Task: estimate the r2SCAN result for the (110) surface of In2SnBr2I2 (C2/m) (12.4 Å film).
Answer: CBM depth below vacuum 3.7 eV

Task: estimate the SevenNet-0 (machine-learned potential) result for BaSrCu2O8 (P1, No. 1) (remark: doubtful: it relaxed to a cell whose proportions differ from the given one's by over 8%).
Answer: K_0 46 GPa

Q: What does r2SCAN give for the (110) surface of Ga2V2O7 (C2/m) (14.6 Å film)?
A: The nearest-neighbor distance averaged over all atoms is 1.810 Å, the height difference between the highest and lowest nuclei in the film is 13.88 Å and the shortest nearest-neighbor distance is 1.659 Å.

Task: estimate the HISS result for Ta3V2N5 (P-6m2, No. 187).
Answer: average DOS within approximately ±0.4 eV of the Fermi level 0.038 states/eV per atom

Q: What does HSE06 give for a neutral missing Rh atom in CaRhN (P42/mmc, No. 131) (24-atom simulation cell, with respect to the elemental phases) (remark: doubtful: it includes the strain energy of another functional's geometry)?
A: The defect formation energy is 2.2 eV.

Task: estimate the vdW-DF3-opt2 result for Cd on the Tc site in CsCl-type VTc (1/16 substitution).
Answer: average DOS within approximately ±0.4 eV of the Fermi level 0.652 states/eV per atom

Task: estimate the r2SCAN+D4+SOC result for In3P2As (1 0 0) (Pmn21, No. 31) (8.4 Å thick film).
Answer: ionization potential (IP) 5.4 eV

Task: estimate the PBEsol result for Cd4Pt4SiGe3 (Pm).
Answer: heat of formation -0.4 eV atom⁻¹

Q: What does PBEsol give for K4I3Cl (Pm-3m, No. 221)?
A: The average electron effective mass is 0.35 m_e.

Q: What does r2SCANh give for Se on the O site (site 3 of 6) in ZnIn2VO6 (P1, No. 1) (1/18 substitution)?
A: The theoretical widest DOS gap near the Fermi level E_F is 1.941 eV, the theoretical energy separation between the highest filled and lowest empty states is 1.941 eV, the total spin moment m_s of the cell is 3 Bohr magnetons and the largest on-site spin moment is 1.004 Bohr magnetons.

Q: What does PBEsol give for Cu substituting for Au (8-fold site) in Sr3Au3Al2 (P21/m) (1 in 12)?
A: The average DOS within approximately ±0.4 eV of the Fermi level is 0.596 states/eV per atom.

Q: What does vdW-DF2 give for a neutral Al vacancy in Sr3AlO4H (I4/mcm) (36-atom cell)?
A: The total spin moment m_s of the cell is 2.999 Bohr magnetons and the largest on-site spin moment is 0.552 Bohr magnetons.

Q: What does MS-B86bl give for Sr2Ni4Ga3Sn (C222)?
A: The average DOS within approximately ±0.4 eV of the Fermi level is 0.586 states/eV per atom.

Q: What does r2SCAN give for MgVO3 (0 1 0) (Cmcm, No. 63) (15.2 Å thick film)?
A: The surface energy per unit area is 0.9 J/m^2.

Task: estimate the vdW-DF result for TiNi2Si6 (10-10) (P-3m1, No. 164) (9.6 Å thick film).
Answer: average DOS within approximately ±0.2 eV of the Fermi level 0.408 states/eV per atom

Task: estimate the PBEsol result for B19 TiPt (1 1 0) (7.1 Å thick film).
Answer: work function φ 4.3 eV